Computed values

When an O atom (bonded to 1 Ga and 2 Zn; 2.85 Å from the defect) at an O vacancy with one H 2.9 Å away (charge -1; as H on metal; the missing O was bonded to 1 Ga and 2 Zn; the metals nearest to the vacant site are Ga at 1.5 Å, Zn at 1.7 Å, Zn at 1.8 Å, Zn at 2.7 Å and Ga at 3.3 Å) in amorphous InGaZnO_x (In/Ga/Zn molar ratio 1/3/6) is calculated with r2SCAN meta-GGA (remark: not checked against measurements; a learned potential made the glass; metals trap two of the electrons, and in HSE06 such forms are almost never as stable as charge +1; without the cell's charged background, about 0.2 eV higher per unit of positive charge; with the core hole its sign may differ), the initial-state chemical shift of the O 1s binding energy from its mean in the defect-free film is -0.76 eV and the O 1s BE shift (initial state only, same atom, defective minus pristine) is 0.10 eV.

When a Be interstitial complexed with Ga-site In in wurtzite gallium(III) nitride (No. 186) (charge +2, atom: In with 4 N at 2.09 to 2.21 Å, part of the defect) is calculated with PBEsol ΔSCF on r2SCAN geometries (remark: such values missed their lab check, which had only other elements), the In 3d core-level binding energy shift relative to substitutional In on the Ga site in charge state 0 is 0.99 eV.

We ran ωB97X-D3(BJ) on the product complex of the gas-phase abstraction Ru(CH2CHCH2)2(cod) + CH3 → Ru(cyclo[CH2CH2CHCHCH2CHCHCH])(CH2CHCH2)2 + CH4 (doublet; cod: 1,5-cyclooctadiene) and found that its length of the C–H bond that is cleaved in the reaction is 2.74 Å, its MBO of the C–H bond that breaks in the reaction is 0.02, its C-H bond distance (bond that forms during the reaction) is 1.10 Å and its Mayer bond index of the C-H bond that the reaction creates is 0.99.

We ran r2SCAN+rVV10 on the band of the C-C stretch of CH3 bonded to C (the lower in wavenumber of 2 such; 2 modes per cell) at the reacting site before the step O-SiH2(NEt2)* + H2O → O-SiH2(OH)* + HNEt2 (earlier: SiH2(NEt2)2 binds at O-H and loses NEt2 as HNEt2) on InGaZnO₄ (amorphous, surface OH: 6.9 nm⁻²) (A_cell = 1.2 nm²) (remark: one small patch, and a learned potential made the glass) and found that its average interatomic distance in the bonds that stretch is 1.521 Å, its bond-projected interatomic force constant in Cartesian coordinates is 18.3 eV/Å² and its band composition (share of the assigned motion) is 25 %.

We ran r2SCAN+rVV10 on a RuAl(110)/Pca2_1-Hf₀.₅Zr₀.₅O₂(001)/RuAl(110) heterostructure under short-circuit boundary conditions (8 cation planes thick, ordered alloy, CsCl-type RuAl strained to fit the film, abrupt single-domain model, polarization counted from cubic fluorite, with 1/2 O removed and 1/2 F added for each outermost cation at its top interface, polarized away from the top interface) (remark: not checked against measurements) and found that its out-of-plane electric field Ez inside the film (negative if antiparallel to P) is 0.9 MV/cm.

We ran HSE06 ΔSCF on r2SCAN+rVV10 geometries on a surface Cu atom (bonded to O, and to O of the adsorbate; 0.6 Å below the adsorbate-free surface's top heavy atom; one of 2 alike) beside reacted hexafluoroacetylacetone (enol) (split into C5HF6O2 (on Cu) and H (on O)) on pristine Cu₂O (111) facet (adsorption density 0.81 nm⁻²) (remark: its lab check passed, but had no case like this; another termination may be more stable; the surface is metastable, as it has a lower form; includes a rearrangement of the slab; other products may be lower; less sure for a transition metal in a compound) and found that its binding energy offset of the copper 2p3/2 photoemission peak from the substrate's own peak is 0.30 eV.

When bare TiO₂-terminated tetragonal SrTiO₃(001) after adsorption of 5.0 HBr per nm² (A = 1.21 nm² per surface cell) is calculated with r2SCAN+rVV10 (remark: a rebuilt layer, which a real surface needn't reach), the pre-modification mean Bader charge, lifted surface O bonded to 2 added H is -1.25 e, the average Bader charge after modification on lifted surface O bonded to 2 added H is -1.23 e, the ⟨d(O–Ti)⟩ before modification (unbroken back bonds, lifted surface O bound to 2 added H) is 1.860 Å and the mean interatomic distance r(O–Ti) in the modified structure for intact back bonds of outward-displaced surface O coordinated by 2 added H is 2.121 Å.

We ran optB86b-vdW on r2SCAN geometries on Na diffusing by the vacancy mechanism in ruthenium monosilicide (No. 221) (substitutional on the Si site, paired with V_Si) (remark: the same calculation in r2SCAN missed its lab check; may not be converged with the cell's size) and found that its activation energy of diffusion at a fixed vacancy concentration is 2.50 eV.

We ran r2SCAN+rVV10 on one triplet O2 molecule in La₂Si₂O₇ with an amorphous structure (at one cell's bottleneck, in a ring of 4 La and 4 O atoms, centred 1.38 Å from the nearest atom of the undisturbed glass, closest contact O to O 2.40 Å) (remark: not checked against measurements; a learned potential made the glass; bonds of the glass change; the search can miss sites where the gas takes an electron or reacts) and found that its percolation barrier for permeation through the glass, measured from the free gas is 1.66 eV, its migration energy Em (deepest site to the peak of the lowest-barrier path across the glass) is 1.21 eV and its ΔZPE (permeation barrier) is 0.05 eV.

When the N-decorated V_O near the interface between the (001) face of monoclinic HfO₂ and amorphous SiO₂ (5.9 Å from interface 1, on the monoclinic HfO₂ side) is calculated with HISS (remark: one site in one model; not checked against measurements), the binding energy with respect to atomic N (positive = exothermic binding), q = +2 → +2 is 1.84 eV, the binding energy with respect to atomic N (positive = exothermic binding), q = +1 → +1 is 3.89 eV, the binding energy with respect to atomic N (positive = exothermic binding), q = 0 → 0 is 6.02 eV, the binding energy with respect to atomic N (positive = exothermic binding), q = -1 → -1 is 9.39 eV, the binding energy (positive if bound) relative to a free N atom (Fermi level at mid-gap of monoclinic HfO2) is 4.15 eV and the binding energy (positive if bound) relative to a free N atom (Fermi level at the CBM of monoclinic HfO2) is 9.26 eV.

We ran r2SCAN+rVV10 on Ti-doped orthorhombic Pbcn HfO₂ with 6.25% of cation sites doped (0% biaxial strain relative to the polar phase's (001) plane, lowest-energy orientation for this phase, one Hf₃₀Ti₂O₆₄ SQS cell) (remark: not checked against measurements) and found that its pseudocubic short-axis length is 4.999 Å, its bpc (apc ≤ bpc ≤ cpc) is 5.222 Å and its maximum pseudocubic lattice parameter is 5.597 Å.

We ran a mean-field microkinetic model on optB88-vdW//rev-vdW-DF2 (worse than guessing on published processes) on the thermal Co(Me-amd)2/O₂/NH₃ ALD process for Co on Co(0001) (doses: 10 Pa for 2 s then 100 Pa for 10 s then 100 Pa for 10 s, with 5 s purges, Me-amd: N,N'-dimethylacetamidinate) (remark: this model missed its lab check; the model has no sink for the precursor's carbon, so any that stays limits growth; saturation is unsure, as dense layers rebuild the surface; self-limited growth, with solid Co3O4 favoured) and found that its net Co loading per cycle at T = 300 °C is 1.7 atoms/nm².

When the reaction Rh(acac)(cod)(g) + 1/2 CH3OH(g) → Rh(s) + cod(g) + Hacac(g) + 1/2 HCHO(g) (Hacac: acetylacetone (enol), acac: acetylacetonate, cod: 1,5-cyclooctadiene) is calculated with RPBE//rev-vdW-DF2 (remark: this method missed its lab check, putting depositions too far uphill), the ΔE_elec of reaction is 0.29 eV, the ΔG_rxn (200 °C, each gas at 1 bar) is -0.74 eV, the ΔG_rxn (300 °C, each gas at 1 bar) is -0.93 eV and the ΔG_rxn (400 °C, each gas at 1 bar) is -1.12 eV.

We ran HSE06-D3(BJ)//r2SCAN+rVV10 on the etch step *Ga + *AsH2 + HF(g) → *Ga-F + AsH3(g) (HF turning AsH2 into AsH3; once the site has reacted with 2 HF) on clean (110) facet of GaAs (1.35 nm² slab model) (remark: not checked against measurements; a better way to the gas may need less) and found that its overall energy barrier (largest increase from any state to a subsequent one, including desorption) is 1.24 eV.

We ran rev-vdW-DF2 on the loss of one H atom from adsorbed HCOOH to the Ru(0001) surface, leaving HCOO* and H*, at a CH₂CHCHCH₂ precoverage of 2.0 per nm² (lateral cell area: 1.02 nm²) (remark: not checked against measurements) and found that its reaction energy with each species adsorbed separately is -1.01 eV.

When C-site Cl complexed with a C-on-Si antisite defect in 4H-silicon carbide (polytype 4H, total charge Q = 0, local symmetry Cs) is calculated with HSE06 at r2SCAN's lattice, the ⟨d(C–C)⟩ over 3 C neighbors of the defect C is 1.607 Å.

When a substitutional Se dopant complexed with a substitutional As dopant in c-silicon (charge 0, spin 1/2, about C3v symmetry, nucleus: Si with 4 Si at 2.34 to 2.36 Å, 5.8 Å from the atom with the most spin, mean of 3 alike) is calculated with DD-PBE0 on HSE06 geometries (remark: probably depends on the cell's size), the atomic spin population (Voronoi partitioning) is 0.005 electrons.

When W on In's site in zinc-blende InP (F-43m) (net spin 2 μB at charge +1 and 1 μB at charge 0) is calculated with DD-r2SCAN, the transition level ε(+/0) measured from the VBM is 1.26 eV and the transition level ε(+/0) measured down from the CBM is 0.22 eV.

We ran ωB97M-V on a saddle from the learned potential OrbMol-v2 on the gas-phase ligand exchange In(C2H5)2(CH3) + Zn(C2H5)2 → In(C2H5)3 + Zn(C2H5)(CH3) (remark: not checked against measurements; DFT didn't confirm this saddle) and found that its saddle-point electronic energy on the singlet PES relative to the reactant asymptote is -33.2 kJ mol⁻¹.

We ran HISS on a C vacancy near the SiO₂/4H-SiC(112̄0) interface (2.3 Å into the 4H-SiC from interface 1, at a site bonded to 4 Si, Fermi level at the VBM of 4H-SiC, against graphite) (remark: one site in one model; not checked against measurements) and found that its formation energy for a defect charge of +2 is 1.38 eV.

When an O atom (bonded to 2 In and 2 Zn at 2.05 to 2.16 Å) in amorphous InGaZnO_x (In/Ga/Zn molar ratio 1/1/4) (undefected host, quenched structure no. 5) is calculated with LAK on r2SCAN geometries (remark: such values missed their lab check; a learned potential made the glass), the oxygen-17 quadrupolar coupling C_Q is 2.47 MHz.

When layered hexagonal (held flat) GaN with Gd on 33.3% of the cation sites (clamped to the wurtzite phase's (0001) plane at -2% biaxial strain, one quasi-random Ga32Gd16N48 cell) is calculated with r2SCAN+rVV10 (remark: not checked against measurements), the energy relative to the wurtzite film is 407.5 meV per formula unit.

When F-substituted AlN(0001) (2.0 N per nm² → 3 F each, F/Al_top = 3/4) (A = 1.00 nm² per surface cell) is calculated with HSE06//r2SCAN+rVV10 (remark: a rebuilt layer, which a real surface needn't reach; the polar slab has an unscreened field), the E_vac(modified) − E_vac(unmodified), each relative to the potential deep in the slab is -0.42 eV.

When B-site Fe in c-boron nitride (charge 0, spin 5/2, about Td symmetry, nucleus: B with 4 N at 1.53 to 1.58 Å, 2.61 Å from the atom with the most spin, mean of 12 alike) is calculated with r2SCAN on HSE06 geometries, the nuclear quadrupole coupling constant of ¹¹B is 0.26 MHz and the atomic spin population (Voronoi partitioning) is 0.013 electrons.

When the gas-phase reaction GaFI₂ + HI → GaI₃ + HF is calculated with PW6B95-D3(BJ)//ωB97X-D3(BJ) (remark: the same calculation in ωB97M-V missed its lab check on activation energies), the singlet TS enthalpy relative to isolated reactants (T = 298 K) is -12.9 kJ mol⁻¹.

When gaseous Co(acac)(C2H4) (name: (acetylacetonato)(ethylene)cobalt) is calculated with ωB97X-D3(BJ), the shortest center-to-ligand Co-O distance is 1.937 Å, the max. central atom-ligand distance d(Co-O) is 1.993 Å, the center–ligand internuclear distance R(Co–C) is 2.000 Å, the smallest C2H4-Co-O angle is 116 degrees, the largest C2H4-Co-O angle is 148 degrees and the O–Co–O interatomic angle is 95 deg.

We ran transition-state theory with Eckart tunneling on ωB97M-V//ωB97X-D3(BJ) on the ligand redistribution WBr₅(g) + SiH₂I₂(g) → WBr₄I(g) + SiH₂BrI(g) (remark: not checked against measurements; strong spin-orbit coupling is left out) and found that its base-10 logarithm of the high-pressure-limit probability of reaction per collision at 100 °C is -15.2, its base-10 logarithm of the high-pressure-limit probability of reaction per collision at 200 °C is -13.4, its base-10 logarithm of the high-pressure-limit probability of reaction per collision at 300 °C is -12.3 and its base-10 logarithm of the high-pressure-limit probability of reaction per collision at 400 °C is -11.4.

We ran binary-encounter-Bethe (BEB) theory on G0W0 levels//ωB97X-D3(BJ) on gaseous NMe (name: methylnitrogen) (remark: not checked against measurements) and found that its energy of the electron-impact ionisation cross-section maximum is 80 eV.

We ran r2SCAN meta-GGA on Cd migration by the vacancy mechanism in Ni2Al3 (P-3m1) (on Al's site, paired with a vacancy of Al) (remark: in the lowest pair an atom of Ni has filled the Al vacancy and left its own site empty) and found that its QTAIM charge of Cd in the ground-state configuration is -0.02 e, its μ(Cd) in the lowest-energy state is 0 μB, its ΔV_rel (ground state) is -2.7 Å³, its shortest Cd-Ni distance in the lowest-energy state is 2.61 Å and its shortest Cd-Al distance in the lowest-energy state is 2.79 Å.

We ran HSE06 on r2SCAN+rVV10 geometries on polar orthorhombic (Pca21) HfO2 with Sr on 3.12% of the cation sites and compensating vacancies on 1.56% of the O sites (clamped to the polar phase's (001) plane at +2% biaxial strain, in its own lowest orientation, one quasi-random Hf31SrO63 cell) (remark: not checked against measurements) and found that its calculated electronic band gap (counting any defect levels) is 5.3 eV.

When the etch step COF2(g) → COF (on 1 Ge) + F (on 1 Ge) (COF2 breaking its C-F bond) on bare p(2×2)-reconstructed Ge(100) surface (buckled dimers) (1.28 nm² slab model) is calculated with HSE06-D3(BJ)//r2SCAN+rVV10 (remark: not checked against measurements; the path starts from an adduct; the saddle covers only a later part of the step; the saddle covers only part of the step), the reverse activation energy is 1.87 eV.

When an O atom (bonded to 2 In, 1 Ga and 1 Zn; to 1 In, 1 Ga and 1 Zn without the defect; 2.54 Å from the defect) at an O vacancy with one H 3.7 Å away (charge -1; as H on metal; the missing O was bonded to 1 In, 1 Ga and 1 Zn; the metals nearest to the vacant site are In at 2.2 Å, In at 2.6 Å, Ga at 3.3 Å, Zn at 3.6 Å and Ga at 3.8 Å) in amorphous InGaZnO_x (In/Ga/Zn molar ratio 2/1/1) is calculated with r2SCAN meta-GGA (remark: not checked against measurements; a learned potential made the glass; it may ionize in a larger cell; metals trap two of the electrons, and in HSE06 such forms are almost never as stable as charge +1; includes a lasting rearrangement of the glass; without the cell's charged background, about 0.2 eV higher per unit of positive charge; with the core hole its sign may differ), the initial-state chemical shift of the O 1s binding energy from its mean in the defect-free film is -0.59 eV and the O 1s BE shift (initial state only, same atom, defective minus pristine) is -0.11 eV.